Simulation summary

HSE06@PBE predicts that a (0001)-oriented β-Ge3N4 surface (P63/m) (7.7 Å film) has an IP of 6.80 eV. r²SCAN+D3(BJ) gives a 2D slab of Ga6TeSe5 (Cm) (2 layers) (remark: doubtful) an IP of 5.42 eV.